Compound & Symmetry & Case & Method & Remark & Result \\
\hline
Ti2CN & I41/amd & La migration by the vacancy mechanism, an ordered alloy, on Ti's site, paired with a vacancy of Ti & optB86b-vdW on r2SCAN geometries & the same calculation in r2SCAN missed its lab check; diffusion in real samples may be far faster & E$_a$ for diffusion, equilibrium c$_v$, vs. bulk Ti 9.59 eV \\
4H-CSi & - & As$_{Si}$-Sc$_{Si}$ pair, 4H polytype, charge +1, spin 1/2, on the hexagonal site of Si and the quasi-cubic site of Si, about Cs symmetry, nucleus: C with 3 Si at 1.86 to 1.88 Å and 1 Sc at 2.16 Å, with the most spin & r2SCAN on HSE06 geometries & in a test radical the isotropic part was over 25% off the all-electron value & isotropic ¹³C hyperfine coupling constant 96.9 MHz; axial component b of the carbon-13 hyperfine tensor (A∥ = a + 2b) 52.6 MHz \\
surface reaction Ir(CH$_2$CHCH$_2$)$_2$(CH$_2$CHCH)_ads → Ir(CH$_2$CHCH$_2$)$_2$_ads + CH$_2$CHCH_ads over Ir(100) & - & - & rev-vdW-DF2 & this method missed its lab check & E$_{TS}$ − E$_{IS}$, with the adsorbed reactant as initial state 0.34 eV \\
I-doped 2H-MoS$_2$ (P63/mmc) with 2.08% of S sites substituted (7.7×10²⁰ cm⁻³) & - & layered bulk, periodic dopants (q = 0), undoped r2SCAN+rVV10 cell, w/o SOC & TASK on r2SCAN+rVV10 geometries & not checked against measurements; its carriers are neither clearly free nor bound & energy of the conduction valley at K relative to the valley between Γ and K (undoped host) -0.072 eV \\